freestanding Hf0.5Zr0.5O2 membrane with (001) faces and 6 cation layers, derived from the antipolar orthorhombic Pbca polymorph, top and bottom each with 2 replacement(s) of one O by 2 F per 53 Å² cell, alternating atomic layers of Hf and Zr, (hkl) in the 10.0 × 5.2 × 5.1 Å setting | LDA on r2SCAN+rVV10 geometries (remark: not checked against measurements) | surface energy per unit area (mean of both faces, relative to the crystal and free HF and H2O at 0 K) 0.1 J/m² | total energy referenced to the monoclinic (P21/c) bulk crystal and isolated HF and H2O at T = 0 K 56.1 meV per cation | parent-crystal ΔE vs. bulk monoclinic (P21/c) 27.2 meV per cation | absolute electrostatic potential energy difference between the vacuum regions on either side of the slab 0.01 eV
freestanding (110)-oriented film of rocksalt AlN (Fm-3m, 10 cation layers thick), 2×2 supercell, 2 HF adsorbed on each surface per 46 Å² cell | r2SCAN on r2SCAN+rVV10 geometries (remark: not checked against measurements) | surface energy per unit area (mean of both faces, relative to the crystal and free HF at 0 K) 0.6 J/m² | energy with respect to bulk wurtzite (P63mc) and gas-phase HF at 0 K 419.4 meV per cation | ΔE_parent−wz with bulk wurtzite (P63mc) as reference 331.0 meV per cation | total-energy change on adsorption per HF added to the pristine slab (negative if stabilizing) -4.203 eV
Ni(112) slab (Fm-3m), unreconstructed (111) vicinal | PBEsol (remark: not checked against measurements) | surface energy per unit area 2.7 J/m²; vs measured: Ni (Fm-3m): mean surface energy = 1.94 J/m² (at melting point, in vacuum, zero creep)
Pt (Fm-3m), (7 -1 1) surface, unreconstructed, vicinal to (100) | RPBE on rescaled PBEsol geometries (remark: not checked against measurements) | surface energy per unit area 1.6 J/m²
isolated slab with 6 metal-atom layers built from bulk ferroelectric Pca21 HfO2 in the (010) orientation, polar axis along c, 2 NH3 adsorbed on each surface per 26 Å² cell | LDA on r2SCAN+rVV10 geometries (remark: not checked against measurements) | surface energy per unit area (mean of both faces, relative to the crystal and free NH3 at 0 K) 0.0 J/m² | excess energy over the bulk monoclinic (P21/c) polymorph and free NH3 molecules at 0 K 56.7 meV per cation
isolated slab with 10 metal-atom layers built from bulk P42/nmc ZrO2 in the (112) orientation, Miller indices referred to a 3.6 × 3.6 × 5.2 Å cell, clean surface | r2SCAN on r2SCAN+rVV10 geometries (remark: not checked against measurements; it may have no barrier to the lower form; only metastable) | surface energy per unit area (mean of both faces) 1.7 J/m² | total energy relative to the bulk m-phase (P21/c) 461.9 meV per cation | absolute electrostatic potential energy difference between the vacuum regions on either side of the slab 0.00 eV